DFT results

LDA gives Ge2OF5 (C2/m) a conduction-band effective mass of 0.60 m0.